Computed values

Hf4AuSiC2 (space group No. 187)
functional: r2SCAN
volume: 16 Å³/atom

Al5N2P3 (space group No. 160)
functional: HSE06
computed smallest direct gap: 0.590 eV

ordered In0.25Ga0.75Te0.5S0.5 (space group No. 156)
functional: HSE06+D3(BJ)
volume: 26 Å³/atom

TiSe2 (space group No. 60), (001)-plane biaxial strain: -0.8%
functional: GFN1-xTB (tight binding)
remark: doubtful: it relaxed to a cell whose proportions differ from the given one's by over 8%
density of states within about 0.4 eV of the Fermi level: 1.714 states/eV per atom
energy relative to the unstrained cell: 1.478 meV/atom
mean in-plane stress, positive in tension: -1.011 GPa